Simulation summary

[SevenNet-l3i5 (machine-learned potential)] K2SeF2Cl4 in I4/mmm: lowest optical phonon at the zone centre (negative if imaginary) = -57.14 cm⁻¹
[r²SCANh] Mo3WSe8 in R3m: computed band gap = 1.61 eV